First-principles data

OH-terminated amorphous SiO₂ (4.1 OH nm⁻²), Hf(NO3)4 adsorbed on a full inhibitor layer of (dimethylamino)trimethylsilane (bound by SiMe3(NMe2) + H* → SiC3H9* + C2H7N; 2.8 per nm²), less one molecule per cell,, 1.45 nm² cell, gas at 10 Pa by transition-state theory on ωB97M-V//r2SCAN+rVV10 (remark: not checked against measurements; one patch of a glass that a learned potential made; the slab has a lower form; with estimated vibrations) → log10 of the equilibrium fractional coverage by the intact molecule at 250 °C, ignoring reactions -6.0